Q: What does r²SCAN give for an O atom (bonded to 2 In, 1 Ga and 1 Zn; 2.74 Å from the defect) at an O vacancy holding one H (charge -1; as H on metal; the missing O was bonded to 2 Ga and 1 Zn; nearest metals Ga at 1.9 Å, Zn at 2.1 Å, Ga at 2.7 Å, Ga at 3.1 Å and Zn at 3.4 Å) in amorphous InGaZnO4 (remark: not checked against measurements; a learned potential made the glass; it may ionize in a larger cell; metals trap two of the electrons, and in HSE06 such forms are almost never as stable as charge +1; without the cell's charged background, about 0.2 eV higher per unit of positive charge; with the core hole its sign may differ)?
A: The ΔE_B(O 1s, initial state) with respect to the pristine-film O average is 0.22 eV and the ΔE_B(O 1s, initial state) with respect to the same site in the defect-free cell is -0.15 eV.